LiLa$_2$Te$_3$ (Immm, #71) by r2SCAN+rVV10 -> energy of formation -1.67 eV/atom
Sn$_2$Te$_3$ (P4/nmm, #129) by r2SCAN+rVV10 -> energy of formation -0.22 eV/atom
SrGa$_2$P$_2$ (R$\bar{3}$m, #166) by r2SCAN+rVV10 -> energy of formation -0.79 eV/atom
YPdZn (Pnma) by r²SCAN -> energy of formation -0.77 eV/atom
NaCu3Se2 (C2/m) by HSE -> energy of formation -0.52 eV/atom
Ba$_2$MnTeO$_6$ (Fm$\bar{3}$m, #225) by r2SCAN+U -> energy of formation -2.41 eV/atom
NaGaGe$_2$O$_6$ clinopyroxene by r²SCAN -> energy of formation -1.95 eV/atom
Fe$_3$GaSi$_2$ (P$\bar{3}$m1, #164) by r²SCAN -> energy of formation -0.12 eV/atom
RuCu2Zn5 (I4/mmm) by r²SCAN -> energy of formation -0.10 eV/atom
La$_2$InN (Cmcm, #63) by GGA-PBEsol -> energy of formation -0.98 eV/atom
Cu2MoO4 (I41/amd) by r2SCAN+U -> energy of formation -1.29 eV/atom
Ce$_6$VO$_{12}$ (R$\bar{3}$, #148) by r²SCAN -> energy of formation -3.57 eV/atom